Calculations on Sc$_2$Pd$_3$Cu$_2$ (C2/m) with r2SCAN yield an elastic constant (C44) of 71.2 GPa, an elastic constant (C55) of 45.7 GPa, an elastic constant (C66) of 62.9 GPa, an elastic constant (C15) of -20.1 GPa, an elastic constant (C25) of -6.0 GPa and an elastic constant (C35) of 23.7 GPa.
With r2SCAN, we obtain for LaNiRhGe$_2$ (I$\bar{4}$m2) a reflectance (450 nm) of 44 %, a reflectance (550 nm) of 45 %, a reflectance (633 nm) of 44 % and a reflectance (650 nm) of 44 %.
With r2SCAN, we obtain for Fe$_5$Ni (Cmmm) a field gradient Vzz (Ni) of 0.46 ×10²¹ V/m², a field gradient's asymmetry (Ni) of 0.89, a quadrupole coupling size (Ni) of 1.80 MHz and a highest NQR line (Ni) of 1.01 MHz.
Calculations on ordered Cs$_{0.5}$Li$_{0.5}$CuCl$_2$ (I222) with r²SCAN+rVV10 yield a quadrupole coupling size (Li) of 0.026 MHz, a highest NQR line (Li) of 0.013 MHz, a field gradient Vzz (Cu) of -8.25 ×10²¹ V/m², a field gradient's asymmetry (Cu) of 0.10, a quadrupole coupling size (Cu) of 43.9 MHz and a highest NQR line (Cu) of 22.0 MHz.